{"formula": "gas-phase reaction BF3 → BF2 + F", "xc": "a collision-limit estimate on CCSD(T)//PBE0-D3(BJ)", "remark": "not checked against measurements", "common logarithm of an upper bound on the high-pressure-limit rate constant in s⁻¹ at 200 °C": -60.5, "common logarithm of an upper bound on the high-pressure-limit rate constant in s⁻¹ at 300 °C": -46.8, "common logarithm of an upper bound on the high-pressure-limit rate constant in s⁻¹ at 400 °C": -37.2}
{"formula": "InGaZnO₄ in the amorphous phase", "case": "In atom (bonded to 5 O; 2.56 Å from the defect) at interstitial H (charge -1; as H on metal; nearest metals Zn at 1.7 Å, Zn at 1.7 Å, In at 2.6 Å, Ga at 3.3 Å and Zn at 3.3 Å)", "xc": "LAK on r2SCAN geometries", "remark": "such values missed their lab check, which had only other elements; a learned potential made the glass; usually not the lowest form at this charge", "¹¹⁵In NMR quadrupolar coupling parameter C_Q [MHz]": -326}